MACE-MPA-0 (machine-learned potential) run on SnGaMn₆ (P4/mmm, No. 123) (remark: not the ground state) finished: isotropic shear modulus μ (Hill approximation) = 59.59 GPa, aggregate Young's modulus Y (VRH) = 148.3 GPa, elastic stiffness coefficient c11 = 138.8 GPa, elastic stiffness coefficient c12 = 73.94 GPa, elastic stiffness coefficient c13 = 79.75 GPa, elastic stiffness coefficient c33 = 126.7 GPa